Simulation summary

We ran PBEsol on Sc4Se3STe2 (C2) (-1% (010) biaxial strain) (remark: doubtful) and found that its average ε∞ is 12.30 and its polarization-averaged long-wavelength refractive index is 3.508. We ran AM05 on TlMgGaI2Br4 (C2) and found that its average ε∞ is 4.379 and its polarization-averaged long-wavelength refractive index is 2.092. We ran PBEsol on BaSr2SiO5 (Fmmm) and found that its average ε∞ is 3.685 and its polarization-averaged long-wavelength refractive index is 1.919. We ran r2SCAN on germanium(IV) selenide (Fdd2) and found that its average ε∞ is 6.520 and its polarization-averaged long-wavelength refractive index is 2.553. In the lab, GeSe2 (phase not stated) shows a refractive index of 3.32 (at 589 nm, greatest principal value). When Y4SeO3F4 (I4mm) is calculated with PBEsol, the average ε∞ is 4.777, the polarization-averaged long-wavelength refractive index is 2.186 and the birefringence (ne − no) is -0.179. We ran EV93 on CsVCl6 (F-43m) (remark: doubtful) and found that its average ε∞ is 2.894 and its polarization-averaged long-wavelength refractive index is 1.701. When SnZn3SSe3 (Pmm2) is calculated with PBEsol (remark: doubtful), the average ε∞ is 8.825 and the polarization-averaged long-wavelength refractive index is 2.971. When ZnCdSSe (Cm) (P = 1 GPa) is calculated with PBEsol (remark: doubtful), the average ε∞ is 6.791 and the polarization-averaged long-wavelength refractive index is 2.606. When K2AuAs (Cmcm) is calculated with PBEsol (remark: doubtful), the average ε∞ is 7.621, the Tr(κL)/3 at 300 K is 0.949 W m-1 K-1, the directionally averaged lattice thermal conductivity at 300 K without isotope scattering is 0.950 W m-1 K-1 and the polarization-averaged long-wavelength refractive index is 2.761. When Rb2PdH4 (P4_2/mnm) is calculated with PBEsol, the average ε∞ is 2.914, the polarization-averaged long-wavelength refractive index is 1.707 and the birefringence (ne − no) is 0.029. We ran PBEsol on CdMg3ZnS2Te3 (Cm) (-2.4% biaxial strain in (001), no Poisson relaxation) (remark: doubtful) and found that its average ε∞ is 6.239 and its polarization-averaged long-wavelength refractive index is 2.498. We ran r²SCAN+D3(BJ)-ATM on ordered Mg0.5Zn0.5Te (Pmc2_1) (+2.4% (100) biaxial strain) and found that its average ε∞ is 6.189 and its polarization-averaged long-wavelength refractive index is 2.488.